Calculated properties

[HSE] Zn3PtBa (No. 221): computed electronic band gap = 0.00 eV
[HSE] Ga2NbO4 (No. 74): computed electronic band gap = 0.00 eV